Calculated properties

| Formula | Space group | Method | Result |
|---|---|---|---|
| Au₄CaSr₃ | Im-3m, no. 229 | r2SCAN | bulk modulus B 46 GPa |
| AcBiK₂Te₄ | P2/m, no. 10 | r2SCAN+rVV10 | E_f -1.23 eV/atom |